DFT results

Er2Fe3Al (R-3m), (21-31) surface by r2SCAN => surface energy 1.66 J/m²